Calculated properties

Q: What does r2SCAN+D4 give for V(Zn)^{×} (site 2 of 3) in Zn6S5Se (P31m, trigonal) (36-atom cell, chemical potentials of the pure elements)?
A: The E_f is 4.37 eV.

Q: What does HSE06 give for B(i)^{×} in ScHfN2 (P63/mmc, hexagonal) (32-atom cell, chemical potentials of the pure elements) (remark: doubtful: it includes the strain energy of another functional's geometry)?
A: The E_f is 3.69 eV.

Q: What does r2SCAN give for V(P)^{×} (site 2 of 2) in Al5P3As2 (C2, monoclinic) (30-atom cell, chemical potentials of the pure elements)?
A: The E_f is 4.58 eV.

Q: What does r2SCAN+D3(BJ) give for V(W)^{×} in WSSe (Pnma, orthorhombic) (24-atom cell, chemical potentials of the pure elements)?
A: The E_f is 5.36 eV.

Task: estimate the N12 result for V(Ag)^{×} (site 1 of 5) in Ag5In3 (P3m1, trigonal) (Ag-rich case, periodic cell with 32 atoms) (remark: doubtful: it includes the strain energy of another functional's geometry).
Answer: E_f 0.84 eV

Task: estimate the PBEsol result for V(S)^{×} (site 1 of 3) in Mg2Zn3S5 (I-4m2, tetragonal) (50-atom cell, chemical potentials of the pure elements).
Answer: E_f 3.82 eV

Task: estimate the PBEsol result for V(Mn)^{×} in Ti2MnFeRh2Al2 (P-4m2, tetragonal) (32-atom cell, chemical potentials of the pure elements).
Answer: E_f 0.88 eV

Task: estimate the r2SCAN result for V(Pd)^{×} in Mg2PdZn5 (I4/mmm, tetragonal) (32-atom cell, chemical potentials of the pure elements).
Answer: E_f 1.76 eV

Q: What does PBEsol give for a neutral Cd interstitial in Cd7ZnS5Se3 (P3m1) (48-atom cell, from the pure elements)?
A: The E_f is 1.88 eV.

Task: estimate the r2SCAN+D3(BJ)-ATM result for V(O)^{×} (site 3 of 3) in calcium diselenite (C2/c, monoclinic) (32-atom cell, chemical potentials of the pure elements) (remark: doubtful: it includes the strain energy of another functional's geometry).
Answer: E_f 2.39 eV

Task: estimate the PBEsol result for V(In)^{×} (site 5 of 6) in In6GaNAs6 (Cm, monoclinic) (42-atom cell, chemical potentials of the pure elements).
Answer: E_f 2.71 eV

Task: estimate the PBEsol result for Ga(Al)^{×} in GaAlS2Se (Cm, monoclinic) (30-atom cell, chemical potentials of the pure elements).
Answer: E_f 0.83 eV

Task: estimate the r2SCAN+SOC result for Ca(Pb)^{×} in Sr2CaPbSe4 (P2/m, monoclinic) (32-atom cell, chemical potentials of the pure elements).
Answer: E_f -3.57 eV

Task: estimate the HSE06 result for a neutral Pd vacancy in Y5PdCu4 (P4/mmm) (40-atom cell, from the pure elements) (remark: doubtful: it includes the strain energy of another functional's geometry).
Answer: E_f 2.53 eV

Q: What does PET-OMAD-S (machine-learned potential) give for V(La)^{×} in LaYBC2 (I4mm, tetragonal) (25-atom cell, chemical potentials of the pure elements)?
A: The E_f is 2.72 eV.

Task: estimate the rev-vdW-DF2 result for a neutral Ta vacancy (site 1 of 2) in a sheet of Ta2W2MoS10 (30-atom cell, from the pure elements) (remark: doubtful: it includes the strain energy of another functional's geometry).
Answer: E_f 6.17 eV

Task: estimate the r2SCAN result for V(N)^{×} (next to 2 Al, 2 In and 2 Sc) in Sc2InAlN4 (Cmmm, orthorhombic) (48-atom cell, chemical potentials of the pure elements).
Answer: E_f 2.74 eV

Task: estimate the r2SCAN result for Nb(Zn)^{×} in Nb4ZnC2P (P-6m2, hexagonal) (32-atom cell, chemical potentials of the pure elements).
Answer: E_f 1.06 eV

Task: estimate the HSE06 result for Ge(Si)^{×} (site 2 of 2) in Pt2Pd4GeSi2 (P1, triclinic) (27-atom cell, chemical potentials of the pure elements) (remark: doubtful: it includes the strain energy of another functional's geometry).
Answer: E_f 0.71 eV

Task: estimate the r2SCAN result for a neutral Ag-on-Au antisite in Pd6AuAg (P4/mmm) (32-atom cell, from the pure elements).
Answer: E_f 0.09 eV

Task: estimate the r2SCAN result for W(Ni)^{×} (next to 4 Mo and 8 W) in W3Mo3Ni2 (P4mm, tetragonal) (32-atom cell, chemical potentials of the pure elements).
Answer: E_f 1.55 eV

Q: What does LDA give for V(Zn)^{×} in Y2ZnAl (Amm2, orthorhombic) (24-atom cell, chemical potentials of the pure elements) (remark: doubtful: it includes the strain energy of another functional's geometry)?
A: The E_f is 1.83 eV.

Q: What does PET-OMat-S (machine-learned potential) give for V(Ce)^{×} in CeCo2P2 (I4/mmm, tetragonal) (25-atom cell, chemical potentials of the pure elements)?
A: The E_f is 3.69 eV.

Q: What does PBEsol give for a neutral O interstitial in K4ThO4 (C2/m) (27-atom cell, from the pure elements)?
A: The E_f is 0.03 eV.